RPBE predicts that the (100) surface of Ni4N [Pm-3m] has a H adsorption energy (RPBE) of -0.618 eV. RPBE gives the (001) surface of Cu2CdSnTe4 [I-42m] (remark: relaxed again to a volume 9% larger than its try's) a H adsorption energy (RPBE) of 1.02 eV.